Simulation summary

compound, space group, system, theory, remark, result, measured
Ru2GeO, R3m, -, HSE06, -, DOS near EF (about ±0.2 eV) 0.443 states/eV per atom; mean Fermi velocity ⟨vF⟩ 3.900 10⁵ m/s, -
SrAuIn2Ge, I4mm, +0.5% [110] uniaxial strain, rVV10, -, DOS near EF (about ±0.2 eV) 0.290 states/eV per atom; E_strained − E_unstrained 0.092 meV/atom; uniaxial tensile stress (negative in compression) 0.298 GPa, -
IrGe, P213, -, HSE06, -, DOS near EF (about ±0.2 eV) 0.113 states/eV per atom; Voigt–Reuss–Hill shear modulus 63.20 GPa; isotropic Young's modulus in the Voigt–Reuss–Hill (VRH) scheme 174.2 GPa; elastic stiffness constant C11 327.8 GPa; elastic stiffness constant C12 194.4 GPa; elastic stiffness constant C44 60.96 GPa, -
V, Im-3m, -1.5% uniaxial strain along [111], r2SCAN, "doubtful: the average over energy may be far from the value at the Fermi level itself, and can even change the other way", DOS near EF (about ±0.2 eV) 1.681 states/eV per atom, -
B35 iron germanide, -, -, LDA, -, DOS near EF (about ±0.2 eV) 0.900 states/eV per atom; spin polarisation of the electronic states near the Fermi level -21.72 %; highest spin moment of any atom 1.673 μ_B, "ordered moment 1.7 μB (hexagonal, for Fe, neutron diffraction)"
NbMoSe3Te, P3m1, under biaxial strain of -2% in the (0001) plane, MS1, -, DOS near EF (about ±0.2 eV) 0.532 states/eV per atom, -
WPt, Pmma, -, vdW-DF2, -, DOS near EF (about ±0.2 eV) 0.748 states/eV per atom; mean Fermi velocity ⟨vF⟩ 3.680 10⁵ m/s, -
HfZrLi2, P4mm, in the unit cell of HfZrAg2, HSE06, -, DOS near EF (about ±0.2 eV) 0.562 states/eV per atom; mean Fermi velocity ⟨vF⟩ 4.382 10⁵ m/s, -
Sc2Ni2Te, P-6m2, -, PBEsol, -, DOS near EF (about ±0.2 eV) 1.248 states/eV per atom; Voigt–Reuss–Hill shear modulus 7.85 GPa; isotropic Young's modulus in the Voigt–Reuss–Hill (VRH) scheme 22.91 GPa; elastic stiffness constant C11 117.9 GPa; elastic stiffness constant C12 100.6 GPa; elastic stiffness constant C13 67.53 GPa, -
Mg2PtAg, P4/mmm, -, SCAN+rVV10, -, DOS near EF (about ±0.2 eV) 0.274 states/eV per atom; mean Fermi velocity ⟨vF⟩ 9.149 10⁵ m/s, -
Hf4C3N, P4/mmm, -, MS0, -, DOS near EF (about ±0.2 eV) 0.168 states/eV per atom, -
AgGaTe2, P3m1, -, r2SCAN+rVV10, -, DOS near EF (about ±0.2 eV) 0.663 states/eV per atom, -
copper chromium diselenide, R3m, -, mTASK, -, DOS near EF (about ±0.2 eV) 0.176 states/eV per atom; mean Fermi velocity ⟨vF⟩ 2.935 10⁵ m/s; spin polarisation of the electronic states near the Fermi level 92.80 %; highest spin moment of any atom 3.604 μ_B, -
Li2Hg2PSb, R3m, -1.5% [1-100] uniaxial strain, PBEsol, -, DOS near EF (about ±0.2 eV) 0.099 states/eV per atom; E_strained − E_unstrained 0.800 meV/atom; uniaxial tensile stress (negative in compression) -0.798 GPa, -
ZrNbFe2, P4/mmm, -, LDA, -, DOS near EF (about ±0.2 eV) 0.845 states/eV per atom; mean Fermi velocity ⟨vF⟩ 2.912 10⁵ m/s; spin polarisation of the electronic states near the Fermi level 57.75 %; highest spin moment of any atom 0.714 μ_B, -
Ba2HfTaO6, Fm-3m, -, mBEEF, -, DOS near EF (about ±0.2 eV) 0.206 states/eV per atom, -
Ca2GaAl, Cmcm, -, r2SCAN+D3(BJ)-ATM, -, DOS near EF (about ±0.2 eV) 0.563 states/eV per atom, -
Mg4LaY, F-43m, "(110)-plane biaxial strain: -4.5%, cell clamped out of plane", PBEsol, -, "DOS near EF (about ±0.2 eV) 0.966 states/eV per atom; E_strained − E_unstrained 34.80 meV/atom; average in-plane normal stress (+ tensile, − compressive) -5.226 GPa", -
NbRuIrCo, Pmmm, -1.6% biaxial strain in the (001) plane, rMS-RPBEl, -, "DOS near EF (about ±0.2 eV) 0.776 states/eV per atom; mean Fermi velocity ⟨vF⟩ 4.160 10⁵ m/s; E_strained − E_unstrained 11.65 meV/atom; average in-plane normal stress (+ tensile, − compressive) -8.346 GPa", -
NbOs3, Pm-3m, -, PBEsol, -, DOS near EF (about ±0.2 eV) 1.044 states/eV per atom; mean Fermi velocity ⟨vF⟩ 4.958 10⁵ m/s, -
W2Ru, Cmmm, -, HSE06, -, DOS near EF (about ±0.2 eV) 0.541 states/eV per atom, -
ScTaP2, R-3m, -, LAK, -, DOS near EF (about ±0.2 eV) 0.353 states/eV per atom; mean Fermi velocity ⟨vF⟩ 5.592 10⁵ m/s, -
WMo2, P-1, under biaxial strain of -1.5% in the (010) plane, HISS, -, "DOS near EF (about ±0.2 eV) 0.338 states/eV per atom; E_strained − E_unstrained 12.80 meV/atom; average in-plane normal stress (+ tensile, − compressive) -8.636 GPa", -
Ca2RuIrGaSi, Pmm2, +2.25% shear strain between [010] and [100], mBEEF, -, DOS near EF (about ±0.2 eV) 0.266 states/eV per atom; shear component of the stress tensor 1.554 GPa, -